Computed values

| crystal | system | theory | remark | mean bond length in cation layer 1 (counted from the surface, mean of both faces) [Å] | mean bond length in cation layer 2 (counted from the surface, mean of both faces) [Å] | mean bond length in cation layer 3 (counted from the surface, mean of both faces) [Å] |
|---|---|---|---|---|---|---|
| slab model of the monoclinic HfO2 (-111) surface (P21/c, free-standing, 5 cation layers) | bare slab subjected to a biaxial strain of -1.5% | r²SCAN+rVV10 | not checked against measurements | 2.094 | 2.114 | 2.113 |
| a free-standing (101) film of 5 cation layers cut from tetragonal (P42/nmc) ZrO2 | indexed on a 3.6 × 3.6 × 5.2 Å cell, with 1 HCl taken up on each face per 45 Å² cell | r²SCAN+rVV10 | not checked against measurements | 2.157 | 2.159 | 2.161 |
| a free-standing (-111) film of 5 cation layers cut from monoclinic (P21/c) Hf0.5Zr0.5O2 | Hf and Zr in alternate planes, at +1.5% biaxial strain, bare | r²SCAN+rVV10 | not checked against measurements | 2.125 | 2.143 | 2.142 |